Task: estimate the harmonic transition-state theory on optB88-vdW//rev-vdW-DF2 result for the reaction CH2C(O)CHCC* + O* → CHC(O)CHCC* + OH* on Rh(100) (remark: the same calculation in rev-vdW-DF2 missed its lab check on barriers; the barrier may be too low, as DFT didn't follow the whole path).
Answer: log₁₀(k<sub>1</sub>/s⁻¹), forward step, per site with θ = 1 for each adsorbed reactant, T = 200 °C -2.2, log₁₀(k<sub>1</sub>/s⁻¹), forward step, per site with θ = 1 for each adsorbed reactant, T = 300 °C 0.3, log₁₀(k<sub>1</sub>/s⁻¹), forward step, per site with θ = 1 for each adsorbed reactant, T = 400 °C 2.0 and log10 of the site-normalized backward rate constant in s⁻¹ at unit coverages, 300 °C 3.8

Task: estimate the HSE06 on r2SCAN geometries result for an O atom (bonded to 1 In and 3 Zn; 2.81 Å from the defect) at interstitial H (charge -1; as a hydroxyl; nearest metals Zn at 2.5 Å, Zn at 2.7 Å, In at 2.8 Å, In at 2.8 Å and In at 2.9 Å) in amorphous indium-zinc oxide (5:1 In:Zn) (remark: such values missed their lab check; a learned potential made the glass; it may ionize in a larger cell; metals trap two of the electrons, and in HSE06 such forms are almost never as stable as charge +1; the sign means little, as η is near 1).
Answer: ¹⁷O C_Q 2.01 MHz

Task: estimate the r2SCAN result for O interstitial near the amorphous HfO<sub>2</sub>/amorphous In<sub>2</sub>O<sub>3</sub> interface (2.5 Å into the amorphous HfO2 from interface 1, bonded to 2 Hf + 1 O at charge +2, bonded to 3 Hf at charge -2) (remark: one site in one model; includes a wider rearrangement of the stack; the defect moves or rebonds away from this site; not converged with the cell's size; its depth differs with its charge; the same calculation in HSE06 missed its lab check).
Answer: defect level (+2/-2) above E<sub>V</sub> of a-In<sub>2</sub>O<sub>3</sub> 0.27 eV

Q: What does RPBE give for Sn at the symmetric (20-21)[1-210] tilt GB in Ru (hcp) (1.39 solute atoms per nm²) (remark: the same calculation in r2SCAN missed its lab check)?
A: The most negative segregation energy among the sites, from the most stable site in bulk Ru (negative = attractive) is -0.95 eV.